Simulation summary

r2SCAN run on trigonal Ti2CH2 in P-3m1, spin-orbit: if heavy finished: ρ(300 K) for 8 nm × 8 nm wire (r2SCAN, SOC-corrected where applicable) = 30.7 uOhm cm
r2SCAN run on RuRh3In4 in Im-3m, spin-orbit: if heavy finished: ρ(300 K) for 8 nm × 8 nm wire (r2SCAN, SOC-corrected where applicable) = 44.9 uOhm cm
r2SCAN run on Sc3ZnB4 in Pmmm, spin-orbit: if heavy finished: ρ(300 K) for 8 nm × 8 nm wire (r2SCAN, SOC-corrected where applicable) = 24.4 uOhm cm
r2SCAN run on orthorhombic Al4Co3Fe3Si2 in Imm2, spin-orbit: if heavy finished: ρ(300 K) for 8 nm × 8 nm wire (r2SCAN, SOC-corrected where applicable) = 21.1 uOhm cm
r2SCAN run on CrB-type ScSi in Cmcm, spin-orbit: if heavy finished: ρ(300 K) for 8 nm × 8 nm wire (r2SCAN, SOC-corrected where applicable) = 13.5 uOhm cm
r2SCAN run on tetragonal Ga2Zn2La in I4/mmm, spin-orbit: if heavy finished: ρ(300 K) for 8 nm × 8 nm wire (r2SCAN, SOC-corrected where applicable) = 32.0 uOhm cm
r2SCAN run on orthorhombic GaSc4O in Cmcm finished: ρ(300 K) for 8 nm × 8 nm wire (r2SCAN, SOC-corrected where applicable) = 103.6 uOhm cm, electron Drude lifetime τD at T = 300 K from r2SCAN, with spin–orbit correction if any = 8.9 fs, phonon-limited resistivity at 77 K from the Ziman formula (r2SCAN, including any spin-orbit correction) = 16.55 uOhm cm, plasma frequency (r2SCAN, with any SOC correction) = 2.36 eV, d ln ρe-ph/dT at T = 300 K (r2SCAN, SOC-corrected where applicable) = 0.368 % per K, resistivity anisotropy ρ_max/ρ_min = 1.85
r2SCAN run on Be16BC7 in P4/mmm finished: ρ(300 K) for 8 nm × 8 nm wire (r2SCAN, SOC-corrected where applicable) = 43.2 uOhm cm, electron Drude lifetime τD at T = 300 K from r2SCAN, with spin–orbit correction if any = 14.0 fs, phonon-limited resistivity at 77 K from the Ziman formula (r2SCAN, including any spin-orbit correction) = 2.28 uOhm cm, plasma frequency (r2SCAN, with any SOC correction) = 2.70 eV, temperature coefficient of the phonon-limited resistivity at 300 K = 0.523 % per K, resistivity along the most resistive direction divided by that along the least resistive (r²SCAN, any spin-orbit correction included) = 45.23